Computed values

crystal	symmetry	method	remark	average altermagnetic splitting ⟨ΔE⟩ from HSE06 [eV]
Co2AsO3Cl	Ama2, #40	a study of an altermagnet's splitting in HSE06 (with r2SCAN+U's k-mesh correction)	-	0.035
MnFe4F15	C2, #5	a study of an altermagnet's splitting in HSE06 (with r2SCAN+U's k-mesh correction)	from a coarse k-mesh	0.106
AcCoO3	Imma	a test of r2SCAN+U's magnetic order (no splitting calculated)	-	0.000
TiBr2	P-3m1, #164	a test of r2SCAN+U+rVV10's magnetic order (no splitting calculated)	-	0.000
MnCrS2	Pmma	a test of r2SCAN's magnetic order (no splitting calculated)	-	0.000
CoIBr	I2_12_12_1, #24	a study of an altermagnet's splitting in HSE06 (with r2SCAN's k-mesh correction)	-	0.076
Na2CuSiO4	P42/m	a test of r2SCAN's magnetic order (no splitting calculated)	-	0.000
MgMnO2(OH)2	Fdd2, #43	a study of an altermagnet's splitting in HSE06 (with r2SCAN's k-mesh correction)	-	0.043
KCrSe2	R-3m	a test of r2SCAN's magnetic order (no splitting calculated)	-	0.000
trirutile Cr2TeO6	-	a test of r2SCAN+U's magnetic order (no splitting calculated)	-	0.000
Ba2Fe2O5	P2_1, #4	a study of an altermagnet's splitting in HSE06 (with r2SCAN's k-mesh correction)	from a coarse k-mesh	0.028
BaRu2O6	Fm-3m, #225	a test of r2SCAN+rVV10's magnetic order (no splitting calculated)	-	0.000
ScCrO2(OH)2	Fdd2, #43	a study of an altermagnet's splitting in HSE06 (with r2SCAN's k-mesh correction)	from a coarse k-mesh	0.050
Lu2CuRuO6	P21/c	a study of an altermagnet's splitting in HSE06 (with r2SCAN's k-mesh correction)	from a coarse k-mesh	0.058
Li2CoGeO4	Pc	a test of r2SCAN's magnetic order (no splitting calculated)	-	0.000
CuNiBr3Cl	Pc, #7	a study of an altermagnet's splitting in HSE06 (with r2SCAN+U+rVV10's k-mesh correction)	from a coarse k-mesh	0.048
gamma-MnSe	-	a test of r2SCAN+rVV10's magnetic order (no splitting calculated)	-	0.000
NiTc2O8	P-3	a test of r2SCAN's magnetic order (no splitting calculated)	-	0.000
LiAgMnTe2	Fdd2, #43	a study of an altermagnet's splitting in HSE06 (with r2SCAN's k-mesh correction)	from a coarse k-mesh	0.052
Sr2YOsO6	P21/c	a study of an altermagnet's splitting in HSE06 (with r2SCAN's k-mesh correction)	-	0.013
Cu2(CO3)Br2	C2, #5	a study of an altermagnet's splitting in HSE06 (with r2SCAN's k-mesh correction)	from a coarse k-mesh	0.111
Co3PdF12	P-1	a test of r2SCAN+U's magnetic order (no splitting calculated)	-	0.000
MnFeSiN3	P2_1, #4	a test of r2SCAN's magnetic order (no splitting calculated)	-	0.000
pyrite-type PdF2	-	a study of an altermagnet's splitting in HSE06 (with r2SCAN's k-mesh correction)	from a coarse k-mesh	0.042